DFT results

Task: estimate the DFT-PBEsol result for the band of the Si-H stretch of SiH3 bonded to Ge (2 modes per cell) at the reacting site after the step SiH4(g) → SiH3* + H* (at two bonded surface atoms (bare Ge and bare Ge)) on H/Si(110) (H-capped everywhere but the reacting site) (1.3 nm² surface cell) (remark: the product may have lower forms).
Answer: intensity-weighted band centre (harmonic) 2136 1/cm